Simulation summary

## MgTm2Fe2 in P4/mbm
PBE results
unit-cell parameter a: 7.153 Å
length of lattice vector c: 3.961 Å

## fcc nickel
PBE results
unit-cell parameter a: 3.518 Å
mass per unit volume: 8.950 g/cc
⟨dNN⟩: 2.488 Å
minimum distance from Ni to its nearest neighbors: 2.488 Å
longest Ni–neighbour distance in the first coordination sphere: 2.488 Å
measured: a = 3.52 Å (fcc, 298 K), density = 8.91 g/cm³ (fcc, 298 K)

## Hf2NbN3 in I4/mmm, +2.4% uniaxial strain along [001]
r²SCAN results
unit-cell parameter a: 3.153 Å
length of lattice vector c: 13.85 Å
mass per unit volume: 11.86 g/cc
⟨dNN⟩: 2.205 Å
minimum distance from N to its nearest neighbors: 2.173 Å
longest N–neighbour distance in the first coordination sphere: 2.379 Å

## GaAl2As3 in P3m1, +1.5% biaxial strain in the (0001) plane
r²SCAN results
unit-cell parameter a: 4.074 Å
length of lattice vector c: 9.759 Å
mass per unit volume: 4.126 g/cc
⟨dNN⟩: 2.460 Å
minimum distance from As to its nearest neighbors: 2.458 Å
longest As–neighbour distance in the first coordination sphere: 2.485 Å

## C15 ZrZn2 in Fd-3m
PBE results
unit-cell parameter a: 7.399 Å
mass per unit volume: 7.279 g/cc
⟨dNN⟩: 2.767 Å
measured: a = 7.396 Å (C15 Cu2Mg type), density = 7.16 g/cm³ (cubic)

## Al2SeS in P3m1, +3% biaxial strain in the (0001) plane
r2SCAN+D3(BJ) results
unit-cell parameter a: 3.756 Å
length of lattice vector c: 31.72 Å
mass per unit volume: 2.827 g/cc
⟨dNN⟩: 2.405 Å
minimum distance from Al to its nearest neighbors: 2.364 Å
longest Al–neighbour distance in the first coordination sphere: 2.572 Å

## Si3C2Ge in Pmm2, -0.8% biaxial strain in the (010) plane
PBEsol results
remark: doubtful: the k-mesh, or the interpolation on it, may be too coarse
unit-cell parameter a: 3.064 Å
lattice parameter b: 10.63 Å
length of lattice vector c: 4.767 Å
mass per unit volume: 3.869 g/cc
⟨dNN⟩: 1.978 Å
minimum distance from Ge to its nearest neighbors: 2.313 Å

## Hf5C2N3 in R-3m, -1.2% biaxial strain in the (0001) plane
PBE results
unit-cell parameter a: 3.205 Å
length of lattice vector c: 39.92 Å
mass per unit volume: 13.45 g/cc
⟨dNN⟩: 2.264 Å
minimum distance from Hf to its nearest neighbors: 2.251 Å
longest Hf–neighbour distance in the first coordination sphere: 2.313 Å